{"formula": "diamond (C)", "case": "Fe(C) center, charge +1, spin 1/2, about D2d symmetry, nucleus: C with 4 C at 1.51 to 1.55 Å, 2.56 Å from the atom with the most spin, mean of 8 alike", "xc": "DFT-HSE06", "smallest-magnitude principal value of the ¹³C hyperfine tensor [MHz]": 3.57, "¹³C hyperfine principal value A_2 (intermediate in magnitude) [MHz]": 3.74, "principal ¹³C hyperfine coupling constant of largest magnitude [MHz]": 7.77, "core contribution to A_iso(¹³C) [MHz]": -0.25}
{"formula": "4H-SiC", "sg": "P63mc, #186", "case": "Ti(Si)-O(i) pair, 4H polytype, charge -1, spin 1/2, on the quasi-cubic site of Si, about Cs symmetry, nucleus: C with 4 Si at 1.86 to 1.92 Å, 4.7 Å from the atom with the most spin", "xc": "DFT-HSE06", "remark": "this charge is never the stable one; sensitive to the k-mesh", "smallest-magnitude principal value of the ¹³C hyperfine tensor [MHz]": 23.5, "¹³C hyperfine principal value A_2 (intermediate in magnitude) [MHz]": 23.5, "principal ¹³C hyperfine coupling constant of largest magnitude [MHz]": 26.4, "core contribution to A_iso(¹³C) [MHz]": -0.32}